- Li3Ba2NbN4 in C2/c, electrons as charge carriers: r²SCAN + SOC Seebeck coefficient at 600 K (doping 1e+18 per cm³) -749 μV/K, Seebeck coefficient at 600 K (doping 1e+19 per cm³) -551 μV/K, Seebeck coefficient at 600 K (doping 1e+20 per cm³) -353 μV/K, Seebeck coefficient at 600 K (doping 1e+21 per cm³) -159 μV/K
- goethite (FeO(OH)) in Pnma: r²SCAN+U energy above hull 0.0 meV/atom, density 4.23 g/cm³ [lab value: density = 4.269 g/cm³ (α (goethite), X-ray)]